DFT results

* Cs2BaI4 in R-3: diffusion Monte Carlo on cohesion (with LDA's fixed nodes, against r²SCAN) cohesive energy correction ΔE_coh from diffusion quantum Monte Carlo 0.11 eV/atom
* Ir₈Ru₈Sc₆Si₇ in Fm3̄m: r²SCAN B0 201 GPa
* In₂MnTe₃Se in Pmm2: r²SCAN+rVV10 formation enthalpy -0.5 eV/atom
* ReTi₂Sr₃O₉ in P3̄m1: r²SCAN+U magnetisation μ₀M with spins free to rotate 0.00 T, net magnetization per magnetic atom after relaxation of the spin directions 0.00 μB
* Mn₂SiO₄ in R3̄: HSE06 calculated E_gap 4.0 eV
* SnZnNa₂O₄ (110) in I4̄2m: r²SCAN surface energy per unit area 0.8 J/m²
* Cs2MnCl7 in I4/mmm: HSE06 average volume per atom 32 A^3/atom
* ordered AgGa₀.₅Al₀.₅Te₂ in I4̄: r²SCAN+rVV10 elastic shear modulus 17 GPa, modulus of elasticity in tension 46 GPa
* Ge₂Si in P3̄m1: r²SCAN formation enthalpy 0.0 eV/atom
* Ta₂Sc₂N in C2/m: r²SCAN formation enthalpy -0.8 eV/atom
* MnNbP in Pnma, double counting: fixed, bands: pbesol, kelvin: 600: PBEsol+DMFT at 600 K with a fixed double counting DMFT magnetic-ion character of the band-edge states (lesser of the two edge values, 0 if there is no gap or a broad band defines it) 0.00 %
* Cu3InAlBi3 in P-1: r²SCAN+rVV10 average volume per atom 23 A^3/atom
* BeMgSi in F4̄3m: r²SCAN formation enthalpy 0.1 eV/atom
* MoRh6Pd in P-6m2: r²SCAN B0 275 GPa
* TiMgB₂O₆ in C2/c: r²SCAN+U calculated E_gap 3.2 eV
* Pd₆Ni₂Te in Immm: r²SCAN formation enthalpy 0.0 eV/atom